[r²SCAN] diamond (carbon), substitutional vanadium, spin-polarized, total moment 0 μB at charge state +1 and 1 μB at charge state 0 (remark: such values missed their lab check): reorganization energy in charge state +1, from the optimized geometry of charge state 0 = 0.32 eV, Huang–Rhys factor S for relaxation in charge state +1 from the geometry of charge state 0 = 7.2, effective phonon energy ħΩ in charge state +1, along the +1/0 configuration coordinate = 45 meV, reorganization energy in charge state 0, from the optimized geometry of charge state +1 = 0.76 eV, Huang–Rhys factor S for relaxation in charge state 0 from the geometry of charge state +1 = 23, effective phonon energy ħΩ in charge state 0, along the +1/0 configuration coordinate = 34 meV
[HSE] GaAl3P4 in P-43m, Ru on Ga's site, an ordered alloy (remark: less sure for a partly filled d or f shell; a charge may not be stable): (−1/−2) thermodynamic transition level above the valence band edge = 2.17 eV, (−1/−2) thermodynamic transition level below the conduction band edge = 0.13 eV